Computed values

We ran HSE06+D3(BJ) on C36H30N4 [#2] (remark: doubtful: the cell isn't fully relaxed) and found that its theoretical band gap is 1.12 eV.